DFT results

HISS + transition-state theory with a kT/h prefactor run on threefold-coordinated Si atom with one dangling bond and three O neighbours, near the interface between SiO2 and Si0.75Ge0.25(001) strained to the Si lattice, 3.6 Å into the amorphous SiO2 from interface 2, total charge 0, reaction: Si• + H2 → Si-H + H (remark: one path at one site in one model; the same calculation in HSE06 missed its lab check) finished: log10 of the zero-point-energy-corrected forward reaction frequency in Hz (s⁻¹) at 125 °C = 8.0, log10 of the zero-point-energy-corrected forward reaction frequency in Hz (s⁻¹) at 400 °C = 10.3
r2SCAN + transition-state theory with a kT/h prefactor run on oxygen vacancy (V_O) close to the interface between amorphous SiO2 and amorphous InGaZnO4, 3.3 Å into the amorphous InGaZnO4 from interface 1, total charge +1, reaction: H in the O vacancy → the vacancy + H on a nearby anion (remark: one path at one site in one model; the reactants have a lower arrangement; not checked against measurements) finished: log10 of the zero-point-energy-corrected forward reaction frequency in Hz (s⁻¹) at 125 °C = -1.0, log10 of the zero-point-energy-corrected forward reaction frequency in Hz (s⁻¹) at 400 °C = 4.9
HSE06 + transition-state theory with a kT/h prefactor run on regular O site near the interface between amorphous InGaZnO4 and amorphous Al2O3 on top of it, 2.4 Å into the amorphous InGaZnO4 from interface 1, total charge +1, reaction: O-H → H on another O, sought towards the channel's middle (remark: one path at one site in one model; may include a change elsewhere in the stack; not checked against measurements) finished: log10 of the zero-point-energy-corrected forward reaction frequency in Hz (s⁻¹) at 125 °C = 10.3, log10 of the zero-point-energy-corrected forward reaction frequency in Hz (s⁻¹) at 400 °C = 11.6
r2SCAN+rVV10 + transition-state theory with a kT/h prefactor run on an O vacancy near the interface of Si4O5N2 on Si(001), 0.3 Å into the amorphous Si4O5N2 from interface 1, total charge 0, reaction: Si-Si + NH3 → Si-NH2 + H-Si (remark: one path at one site in one model; an end point may not be fully relaxed; more than one step, with one saddle converged; not checked against measurements) finished: log10 of the zero-point-energy-corrected forward reaction frequency in Hz (s⁻¹) at 125 °C = -10.5, log10 of the zero-point-energy-corrected forward reaction frequency in Hz (s⁻¹) at 400 °C = -0.7, log10 k_−1 (k_−1 in s⁻¹, reverse step, ZPE-corrected) at 125 °C = -20.6, log10 k_−1 (k_−1 in s⁻¹, reverse step, ZPE-corrected) at 400 °C = -6.7
RPBE + transition-state theory with a kT/h prefactor run on N DB with two Si back bonds near the Si3N4/Al0.25Ga0.75N interfaces on the polar faces, 2.4 Å into the amorphous Si3N4 from interface 2, the N face, (000-1), of Al0.25Ga0.75N against Si3N4, total charge 0, reaction: N• + H2 → N-H + H (remark: one path at one site in one model; an end point may not be fully relaxed; not checked against measurements) finished: log10 of the zero-point-energy-corrected forward reaction frequency in Hz (s⁻¹) at 125 °C = 3.5, log10 of the zero-point-energy-corrected forward reaction frequency in Hz (s⁻¹) at 400 °C = 7.6
HISS + transition-state theory with a kT/h prefactor run on oxygen vacancy (V_O) close to the interface between amorphous HfO2 and amorphous In2O3, 5.4 Å into the amorphous HfO2 from interface 1, total charge +2, reaction: H in the O vacancy + H on a nearby anion → the vacancy + H2 (remark: one path at one site in one model; an end point may not be fully relaxed; may include a change elsewhere in the stack; more than one step, with one saddle converged; not checked against measurements) finished: log10 of the zero-point-energy-corrected forward reaction frequency in Hz (s⁻¹) at 125 °C = -3.3, log10 of the zero-point-energy-corrected forward reaction frequency in Hz (s⁻¹) at 400 °C = 3.5, log10 k_−1 (k_−1 in s⁻¹, reverse step, ZPE-corrected) at 125 °C = 8.1, log10 k_−1 (k_−1 in s⁻¹, reverse step, ZPE-corrected) at 400 °C = 10.3
r2SCAN + transition-state theory with a kT/h prefactor run on oxygen vacancy (V_O) close to the interface between amorphous HfO2 and amorphous InGa3Zn2O8, 1.0 Å into the amorphous HfO2 from interface 1, total charge +2, reaction: H in the O vacancy + H on a nearby anion → the vacancy + H2 (remark: one path at one site in one model; the H2 is bound to the site; the reactants have a lower arrangement; not checked against measurements) finished: log10 of the zero-point-energy-corrected forward reaction frequency in Hz (s⁻¹) at 125 °C = 8.3, log10 of the zero-point-energy-corrected forward reaction frequency in Hz (s⁻¹) at 400 °C = 10.4
r2SCAN + transition-state theory with a kT/h prefactor run on oxygen vacancy (V_O) close to the interface between amorphous Al2O3 and amorphous SiO2, 0.5 Å into the amorphous SiO2 from interface 1, total charge +1, reaction: H in the O vacancy → the vacancy + H on a nearby anion (remark: one path at one site in one model; more than one step, with one saddle converged; not checked against measurements) finished: log10 of the zero-point-energy-corrected forward reaction frequency in Hz (s⁻¹) at 125 °C = -11.2, log10 of the zero-point-energy-corrected forward reaction frequency in Hz (s⁻¹) at 400 °C = -1.1
RPBE + transition-state theory with a kT/h prefactor run on regular Hf-O bond near the a-HfO2/a-InGaZn4O7 interface, 1.7 Å into the amorphous HfO2 from interface 2, total charge 0, reaction: among the atoms of Hf-O + HF, a step that breaks In-F, Zn-F, Hf-O, Hf-O and O-H and forms Zn-O, O-H, Hf-F and Hf-F (remark: one path at one site in one model; a more direct path may be much lower; may include a change elsewhere in the stack; not checked against measurements) finished: log10 of the zero-point-energy-corrected forward reaction frequency in Hz (s⁻¹) at 125 °C = -9.8, log10 of the zero-point-energy-corrected forward reaction frequency in Hz (s⁻¹) at 400 °C = -0.3, log10 k_−1 (k_−1 in s⁻¹, reverse step, ZPE-corrected) at 125 °C = 4.4, log10 k_−1 (k_−1 in s⁻¹, reverse step, ZPE-corrected) at 400 °C = 8.1
RPBE + transition-state theory with a kT/h prefactor run on near-interface Ge dangling bond backed by three Ge, GeO2 on Ge(001), 1.5 Å into the Ge from interface 2, total charge 0, reaction: Ge-H → bare Ge + H in a nearby bond (remark: one path at one site in one model; may include a change elsewhere in the stack; more than one step, with one saddle converged; not checked against measurements) finished: log10 of the zero-point-energy-corrected forward reaction frequency in Hz (s⁻¹) at 125 °C = -3.6, log10 of the zero-point-energy-corrected forward reaction frequency in Hz (s⁻¹) at 400 °C = 3.4
r2SCAN + transition-state theory with a kT/h prefactor run on regular Si-O bond near the interface of nitrided SiO2 on 4H-SiC(11-20), 0.7 Å into the amorphous SiO2 from interface 1, total charge 0, reaction: Si-O + HF → Si-F + H-O (remark: one path at one site in one model; an end point may not be fully relaxed; not checked against measurements) finished: log10 of the zero-point-energy-corrected forward reaction frequency in Hz (s⁻¹) at 125 °C = -0.3, log10 of the zero-point-energy-corrected forward reaction frequency in Hz (s⁻¹) at 400 °C = 5.3
HISS + transition-state theory with a kT/h prefactor run on SiO2/Si(001) (model 2), Si dangling bond (backed by three Si, a centre of the Pb family) near the interface, 1.2 Å into the Si from interface 2, total charge 0, reaction: Si-H + HF → Si-F + H2 (remark: one path at one site in one model; more than one step, with one saddle converged; not checked against measurements) finished: log10 of the zero-point-energy-corrected forward reaction frequency in Hz (s⁻¹) at 125 °C = -8.0, log10 of the zero-point-energy-corrected forward reaction frequency in Hz (s⁻¹) at 400 °C = 0.8
HSE06 + transition-state theory with a kT/h prefactor run on a Ga dangling bond (backed by three N) near the interface of SiO2 on the polar faces of GaN, 0.7 Å into the GaN from interface 1, the Ga face, (0001), of GaN against SiO2, total charge 0, reaction: Ga• + H2O → Ga-OH + H (remark: one path at one site in one model; the released atom ends up bonded, not free; an end point may not be fully relaxed; may include a change elsewhere in the stack; not checked against measurements) finished: log10 of the zero-point-energy-corrected forward reaction frequency in Hz (s⁻¹) at 125 °C = -6.4, log10 of the zero-point-energy-corrected forward reaction frequency in Hz (s⁻¹) at 400 °C = 1.7
HISS + transition-state theory with a kT/h prefactor run on regular O site near the interface between amorphous InGaZnO4 and amorphous HfO2 on top of it, 1.4 Å into the amorphous InGaZnO4 from interface 1, total charge +1, reaction: O-H → H on another O, sought towards the channel's middle (remark: one path at one site in one model; not checked against measurements) finished: log10 of the zero-point-energy-corrected forward reaction frequency in Hz (s⁻¹) at 125 °C = 7.7, log10 of the zero-point-energy-corrected forward reaction frequency in Hz (s⁻¹) at 400 °C = 10.1
r2SCAN + transition-state theory with a kT/h prefactor run on an O vacancy near the interface of Al2O3 on Al0.25Ga0.75N(0001), 0.8 Å into the amorphous Al2O3 from interface 1, the Ga face, (0001), of Al0.25Ga0.75N against Al2O3, total charge +1, reaction: H in the O vacancy → the vacancy + H on a nearby anion (remark: one path at one site in one model; not checked against measurements) finished: log10 of the zero-point-energy-corrected forward reaction frequency in Hz (s⁻¹) at 125 °C = -11.5, log10 of the zero-point-energy-corrected forward reaction frequency in Hz (s⁻¹) at 400 °C = -1.3, log10 k_−1 (k_−1 in s⁻¹, reverse step, ZPE-corrected) at 125 °C = 7.5, log10 k_−1 (k_−1 in s⁻¹, reverse step, ZPE-corrected) at 400 °C = 9.9
HSE06 + transition-state theory with a kT/h prefactor run on oxygen vacancy (V_O) close to the interface between amorphous La2O3 and amorphous SiO2, 0.3 Å into the amorphous SiO2 from interface 1, total charge +1, reaction: H in the O vacancy → the vacancy + H on a nearby anion (remark: one path at one site in one model; not checked against measurements) finished: log10 of the zero-point-energy-corrected forward reaction frequency in Hz (s⁻¹) at 125 °C = -9.9, log10 of the zero-point-energy-corrected forward reaction frequency in Hz (s⁻¹) at 400 °C = -0.3
HISS + transition-state theory with a kT/h prefactor run on an As dangling bond (backed by two Ga) near the interface of Al2O3 on As-terminated GaAs(001), 0.7 Å into the GaAs from interface 1, the upper As-terminated (001) face of GaAs against Al2O3, total charge 0, reaction: among the atoms of As• + HF, a step that breaks As-As, O-Al and F-H and forms As-H, As-As and Al-F (remark: one path at one site in one model; a more direct path may be much lower; an end point may not be fully relaxed; may include a change elsewhere in the stack; not checked against measurements) finished: log10 of the zero-point-energy-corrected forward reaction frequency in Hz (s⁻¹) at 125 °C = 8.4, log10 of the zero-point-energy-corrected forward reaction frequency in Hz (s⁻¹) at 400 °C = 10.5
RPBE + transition-state theory with a kT/h prefactor run on As dangling bond with mixed Al/Ga/In back bonds (one of each) near the As-terminated In0.5Ga0.5As(001)/Al2O3 interface, 1.1 Å into the In0.5Ga0.5As from interface 1, the upper As-terminated (001) face of In0.5Ga0.5As against Al2O3, total charge 0, reaction: among the atoms of As• + H2O, a step that breaks O-H and forms As-H (remark: one path at one site in one model; a more direct path may be much lower; may include a change elsewhere in the stack; not checked against measurements) finished: log10 of the zero-point-energy-corrected forward reaction frequency in Hz (s⁻¹) at 125 °C = 11.0, log10 of the zero-point-energy-corrected forward reaction frequency in Hz (s⁻¹) at 400 °C = 12.0
r2SCAN + transition-state theory with a kT/h prefactor run on an N dangling bond (backed by two Si) near the interface of Si3N4 on the polar faces of GaN, 2.4 Å into the amorphous Si3N4 from interface 2, the N face, (000-1), of GaN against Si3N4, total charge 0, reaction: N• + H2 → N-H + H (remark: one path at one site in one model; the released atom ends up bonded, not free; not checked against measurements) finished: log10 of the zero-point-energy-corrected forward reaction frequency in Hz (s⁻¹) at 125 °C = 3.2, log10 of the zero-point-energy-corrected forward reaction frequency in Hz (s⁻¹) at 400 °C = 7.4
RPBE + transition-state theory with a kT/h prefactor run on oxygen vacancy (V_O) close to the interface between amorphous Al2O3 and amorphous InGa3Zn2O8, 5.1 Å into the amorphous Al2O3 from interface 2, total charge 0, reaction: the O vacancy + H2 → 2 H on its cations (remark: one path at one site in one model; the reactants have a lower arrangement; not checked against measurements) finished: log10 of the zero-point-energy-corrected forward reaction frequency in Hz (s⁻¹) at 125 °C = 3.3, log10 of the zero-point-energy-corrected forward reaction frequency in Hz (s⁻¹) at 400 °C = 7.5
r2SCAN + transition-state theory with a kT/h prefactor run on a Si dangling bond (backed by two Ge and one Si) near the interface of HfO2/SiO2 on Si0.75Ge0.25(001) strained to Si, 0.6 Å into the Si0.75Ge0.25 from interface 4, the lower (001) face of Si0.75Ge0.25 against SiO2, total charge 0, reaction: Si-H → H in one of that atom's back bonds (remark: one path at one site in one model; the same calculation in HSE06 missed its lab check) finished: log10 of the zero-point-energy-corrected forward reaction frequency in Hz (s⁻¹) at 125 °C = -5.1, log10 of the zero-point-energy-corrected forward reaction frequency in Hz (s⁻¹) at 400 °C = 2.5, log10 k_−1 (k_−1 in s⁻¹, reverse step, ZPE-corrected) at 125 °C = 10.6, log10 k_−1 (k_−1 in s⁻¹, reverse step, ZPE-corrected) at 400 °C = 11.7
HSE06 + transition-state theory with a kT/h prefactor run on regular In-O bond near the a-Al2O3/a-In3GaZn2O8 interface, 3.3 Å into the amorphous In3GaZn2O8 from interface 2, total charge 0, reaction: among the atoms of In-O + HF, a step that breaks Zn-O and O-H and forms Zn-O, Zn-O and O-H (remark: one path at one site in one model; a more direct path may be much lower; not checked against measurements) finished: log10 of the zero-point-energy-corrected forward reaction frequency in Hz (s⁻¹) at 125 °C = 0.4, log10 of the zero-point-energy-corrected forward reaction frequency in Hz (s⁻¹) at 400 °C = 5.7, log10 k_−1 (k_−1 in s⁻¹, reverse step, ZPE-corrected) at 125 °C = -3.4, log10 k_−1 (k_−1 in s⁻¹, reverse step, ZPE-corrected) at 400 °C = 3.5
r2SCAN+rVV10 + transition-state theory with a kT/h prefactor run on a Si dangling bond (backed by three Si) near the interface of Si2N2O on Si(001), 1.0 Å into the Si from interface 2, total charge 0, reaction: Si-H + H2O → Si-OH + H2 (remark: one path at one site in one model; the bonds that change differ from those named; not checked against measurements) finished: log10 of the zero-point-energy-corrected forward reaction frequency in Hz (s⁻¹) at 125 °C = -1.3, log10 of the zero-point-energy-corrected forward reaction frequency in Hz (s⁻¹) at 400 °C = 4.7, log10 k_−1 (k_−1 in s⁻¹, reverse step, ZPE-corrected) at 125 °C = -1.9, log10 k_−1 (k_−1 in s⁻¹, reverse step, ZPE-corrected) at 400 °C = 4.4
r2SCAN+rVV10 + transition-state theory with a kT/h prefactor run on Si2N• center near the Si3N4/Si(001) interface, 0.1 Å into the amorphous Si3N4 from interface 1, total charge 0, reaction: N• + H2 → N-H + H (remark: one path at one site in one model; the released atom ends up bonded, not free; a carrier stays in the bands, so the reacting atoms have another charge; not checked against measurements) finished: log10 of the zero-point-energy-corrected forward reaction frequency in Hz (s⁻¹) at 125 °C = 6.7, log10 of the zero-point-energy-corrected forward reaction frequency in Hz (s⁻¹) at 400 °C = 9.4, log10 k_−1 (k_−1 in s⁻¹, reverse step, ZPE-corrected) at 125 °C = -1.5, log10 k_−1 (k_−1 in s⁻¹, reverse step, ZPE-corrected) at 400 °C = 4.6
RPBE + transition-state theory with a kT/h prefactor run on O vacancy near the interface of SiO2 on relaxed Si0.25Ge0.75(001), 0.1 Å into the Si0.25Ge0.75 from interface 1, total charge 0, reaction: Si-Si + H2O → Si-OH + H-Si (remark: one path at one site in one model; not checked against measurements) finished: log10 of the zero-point-energy-corrected forward reaction frequency in Hz (s⁻¹) at 125 °C = -9.8, log10 of the zero-point-energy-corrected forward reaction frequency in Hz (s⁻¹) at 400 °C = -0.3, log10 k_−1 (k_−1 in s⁻¹, reverse step, ZPE-corrected) at 125 °C = -5.5, log10 k_−1 (k_−1 in s⁻¹, reverse step, ZPE-corrected) at 400 °C = 2.2
HSE06 + transition-state theory with a kT/h prefactor run on regular O site near the interface between amorphous In3GaZn2O8 and amorphous HfO2 on top of it, 3.4 Å into the amorphous HfO2 from interface 1, total charge +1, reaction: among the atoms of O-H, a step that breaks O-H and forms Zn-O and O-H (remark: one path at one site in one model; a more direct path may be much lower; not checked against measurements) finished: log10 of the zero-point-energy-corrected forward reaction frequency in Hz (s⁻¹) at 125 °C = -3.3, log10 of the zero-point-energy-corrected forward reaction frequency in Hz (s⁻¹) at 400 °C = 3.6, log10 k_−1 (k_−1 in s⁻¹, reverse step, ZPE-corrected) at 125 °C = -3.3, log10 k_−1 (k_−1 in s⁻¹, reverse step, ZPE-corrected) at 400 °C = 3.5
RPBE + transition-state theory with a kT/h prefactor run on a regular Si-O bond near the interface of monoclinic HfO2(001) on amorphous SiO2, 0.6 Å into the amorphous SiO2 from interface 1, total charge 0, reaction: Si-O + H2 → Si-H + H-O (remark: one path at one site in one model; the bonds that change differ from those named; may include a change elsewhere in the stack; more than one step, with one saddle converged; not checked against measurements) finished: log10 of the zero-point-energy-corrected forward reaction frequency in Hz (s⁻¹) at 125 °C = -21.8, log10 of the zero-point-energy-corrected forward reaction frequency in Hz (s⁻¹) at 400 °C = -7.4, log10 k_−1 (k_−1 in s⁻¹, reverse step, ZPE-corrected) at 125 °C = 0.1, log10 k_−1 (k_−1 in s⁻¹, reverse step, ZPE-corrected) at 400 °C = 5.6
r2SCAN + transition-state theory with a kT/h prefactor run on a Si dangling bond (backed by two Si and one O) near the interface of HfO2/SiO2 on Si(001) (model 2), 0.5 Å into the Si from interface 1, the upper (001) face of Si against SiO2, total charge +1, reaction: Si-H + H in a bond of the channel → bare Si + H2 (remark: one path at one site in one model; the same calculation in HSE06 missed its lab check) finished: log10 of the zero-point-energy-corrected forward reaction frequency in Hz (s⁻¹) at 125 °C = -0.6, log10 of the zero-point-energy-corrected forward reaction frequency in Hz (s⁻¹) at 400 °C = 5.2, log10 k_−1 (k_−1 in s⁻¹, reverse step, ZPE-corrected) at 125 °C = 3.2, log10 k_−1 (k_−1 in s⁻¹, reverse step, ZPE-corrected) at 400 °C = 7.4
r2SCAN + transition-state theory with a kT/h prefactor run on Si dangling bond back-bonded to two Si and one O near the Al2O3/Si(001) interface, 0.6 Å into the Si from interface 1, the upper (001) face of Si against Al2O3, total charge +1, reaction: Si-H + H in a bond of the channel → bare Si + H2 (remark: one path at one site in one model; an end point may not be fully relaxed; more than one step, with one saddle converged; the same calculation in HSE06 missed its lab check) finished: log10 of the zero-point-energy-corrected forward reaction frequency in Hz (s⁻¹) at 125 °C = 3.0, log10 of the zero-point-energy-corrected forward reaction frequency in Hz (s⁻¹) at 400 °C = 7.3
HSE06 + transition-state theory with a kT/h prefactor run on regular O atom near the interface of amorphous Al2O3 on ZnO(11-20), 2.3 Å into the amorphous Al2O3 from interface 2, total charge +1, reaction: O-H → H on another O, sought towards the channel's middle (remark: one path at one site in one model; an end point may not be fully relaxed; not checked against measurements) finished: log10 of the zero-point-energy-corrected forward reaction frequency in Hz (s⁻¹) at 125 °C = 6.4, log10 of the zero-point-energy-corrected forward reaction frequency in Hz (s⁻¹) at 400 °C = 9.3, log10 k_−1 (k_−1 in s⁻¹, reverse step, ZPE-corrected) at 125 °C = 5.3, log10 k_−1 (k_−1 in s⁻¹, reverse step, ZPE-corrected) at 400 °C = 8.7
r2SCAN+rVV10 + transition-state theory with a kT/h prefactor run on near-interface Si dangling bond backed by three Si, HfO2 on Si(001), 0.7 Å into the Si from interface 2, the lower (001) face of Si against HfO2, total charge 0, reaction: Si• + H2O → Si-OH + H (remark: one path at one site in one model; the released atom ends up bonded, not free; an end point may not be fully relaxed; more than one step, with one saddle converged; not checked against measurements) finished: log10 of the zero-point-energy-corrected forward reaction frequency in Hz (s⁻¹) at 125 °C = 8.2, log10 of the zero-point-energy-corrected forward reaction frequency in Hz (s⁻¹) at 400 °C = 10.4
HSE06 + transition-state theory with a kT/h prefactor run on normal Si-Si bond near the interface between SiO2 and Si0.5Ge0.5(001) strained to the Si lattice constant, 1.6 Å into the Si0.5Ge0.5 from interface 1, total charge +1, reaction: Si-H-Si → Si-Si + H on a nearby anion (remark: one path at one site in one model; not checked against measurements) finished: log10 of the zero-point-energy-corrected forward reaction frequency in Hz (s⁻¹) at 125 °C = -4.8, log10 of the zero-point-energy-corrected forward reaction frequency in Hz (s⁻¹) at 400 °C = 2.7